Formula; Symmetry; Method; Bulk elastic modulus [GPa]
monoclinic CuZnInSe3; Cm; r²SCAN; 62